According to r²SCAN, the GeRhTm(001) surface [Pnma] (outermost layer Tm, subsurface Ge) has a Tm surface-atom displacement along the outward normal, referenced to the slab center of -0.23 Å.